Simulation summary

With RPA@r2SCAN, we obtain for monoclinic tellurium disulfide (space group No. 5) (remark: doubtful: the cell and its end members may not have kept one structure) a ΔH<sub>mix</sub> from the P3221 end members S and Te of 12.24 meV per atom.
Calculations on cubic SrPtIn (space group No. 198) with DFT (PBEsol) yield a calculated band-gap energy of 0.00 eV.
With PBEsol+SOC, we obtain for cubic neptunium dodecaboride (space group No. 225) (remark: doubtful) a magnetization M of 0.00 μB per atom.
With hybrid DFT (HSE06), we obtain for monoclinic Tl<sub>5</sub>Cl<sub>3</sub>Br<sub>2</sub> (010) (space group No. 12) (film thickness 4.4 Å) a surface energy γ of 0.07 J/m².
Calculations on monoclinic NbIr (001) (space group No. 11) (film thickness 19.5 Å) with DFT (r2SCAN) (remark: doubtful: it includes the strain energy of another functional's geometry) yield a surface energy γ of 2.29 J/m².
With DFT (r2SCAN), we obtain for tetragonal ZrPd<sub>5</sub>In<sub>4</sub> (101) (space group No. 123) (film thickness 9.8 Å) a density of electronic states g(E) within roughly 0.2 eV on either side of the Fermi level of 0.497 states/eV per atom.
With r2SCAN+D3(BJ)+SOC, we obtain for the (11-20) surface of Pd2Te3 (space group R-3) (10.6 Å film) a density of electronic states g(E) within roughly 0.2 eV on either side of the Fermi level of 0.463 states/eV per atom.
With DFT (PBEsol), we obtain for monoclinic ScZr<sub>2</sub>Au<sub>6</sub> (100) (space group No. 12) (film thickness 6.5 Å) a surface energy γ of 2.01 J/m².
Calculations on Zr3S4Se2 (space group P-3m1) with DD-r2SCANH yield a calculated widest band gap in the vicinity of the Fermi level of 1.432 eV and a calculated energy gap between occupied and unoccupied states of 1.432 eV.
Calculations on a neutral vacancy on the nickel sublattice (16-fold site) in tetragonal MgNi<sub>3</sub> (space group No. 115) (supercell size: 24 atoms) with hybrid DFT (HSE06) yield a density of electronic states g(E) within roughly 0.4 eV on either side of the Fermi level of 0.613 states/eV per atom.
Calculations on orthorhombic Cu<sub>4</sub>Hg<sub>2</sub>SnPbSe<sub>8</sub> (space group No. 44) with SevenNet-0 (machine-learned potential) yield a V/N of 26.1 A^3/atom.
With sX-LDA, we obtain for silicon-site germanium in orthorhombic Cu<sub>2</sub>ZnSiSe<sub>2</sub>Te<sub>2</sub> (space group No. 42) (1/4 substitution) a calculated widest band gap in the vicinity of the Fermi level of 0.518 eV and a calculated energy gap between occupied and unoccupied states of 0.518 eV.